DFT results

Q: What does OFR2 give for Pd₅Cu (space group P4/mmm)?
A: The DOS within ~0.2 eV of E_F is 1.752 states/eV per atom.

Task: estimate the DFT (PBEsol) result for ordered Mg₀.₄Zn₀.₆S₀.₆Te₀.₄ (space group R3m).
Answer: volume per atom 24 Å³ per atom

Q: What does HSE06 hybrid DFT give for Rb₂NbSeI₂Br₃ (space group Fmm2)?
A: The calculated smallest valence-to-conduction band gap at the same k-point is 1.875 eV.

Task: estimate the r2SCAN meta-GGA result for SbTe (space group I4/mmm).
Answer: volume per atom 32 Å³ per atom